Calculated properties

Q: What does r2SCAN give for Ni4Mn3Fe (I4/mmm) (remark: doubtful: it relaxed to a cell whose proportions differ from the given one's by over 8%)?
A: The volume per atom is 12.2 A^3/atom.

Task: estimate the vdW-DF-cx result for Ca₃LaSe₄ (Cmmm) (-1.5% uniaxial deformation along [010]).
Answer: average DOS within approximately ±0.2 eV of the Fermi level 0.279 states/eV per atom

Task: estimate the HSE06+D3 result for GaSCl (Amm2) (+1.5% biaxial strain in the (001) plane, other dimensions held).
Answer: calculated direct gap Eg,dir 4.327 eV, hole effective mass (harmonic mean over directions) 2.032 m_0, strain energy per atom 1.721 meV/atom and mean in-plane stress σ∥ (positive = tensile) 0.947 GPa

Task: estimate the r2SCAN result for Nb2Al (I4/mmm).
Answer: bulk modulus K 156 GPa

Task: estimate the r2SCAN result for La₂Mn₃ZnSn₄ (P-4m2) (remark: not the ground state; doubtful: it includes the strain energy of another functional's geometry).
Answer: formation energy -0.43 eV/atom

Task: estimate the N12 result for Mn2Cu9Sb (P4/mmm) (remark: doubtful: it includes the strain energy of another functional's geometry).
Answer: formation energy 0.13 eV/atom

Task: estimate the PET-OMat-S (machine-learned potential) result for SbGaS₂Se (Cm).
Answer: formation energy -0.35 eV/atom

Task: estimate the rVV10 result for CAl₄Cl₆O (R3m) (remark: without LO-TO splitting).
Answer: maximum zone-center phonon frequency (no LO-TO splitting) 2038 cm⁻¹

Task: estimate the optB88-vdW result for MoPtSi (Cmmm).
Answer: average DOS within approximately ±0.2 eV of the Fermi level 0.600 states/eV per atom

Q: What does HISS give for Mn₃Si (Pm-3n) (P = 4 GPa)?
A: The net magnetic moment μ is 3.04 μB/atom.

Q: What does LDA give for NiPd₂Co (I4/mmm) (remark: without LO-TO splitting)?
A: The maximum zone-center phonon frequency (no LO-TO splitting) is 256 cm⁻¹.

Task: estimate the AM05 result for Sn₂N₂Se (P6₃/mmc).
Answer: average DOS within approximately ±0.2 eV of the Fermi level 0.194 states/eV per atom